Simulation summary

Calculations on threefold vacancy in HfO2, 4 nm on 1 nm of SiO2 with a dipole of +0.4 V with VASP (PBEsol, Makov-Payne) yield an Eb of 0.000 eV, a log10 of the threshold voltage shift in mV of 1.69, a log10 of the gate leakage current density in A/cm² of -2.78 and a log10 of the random telegraph noise in µV of 3.28.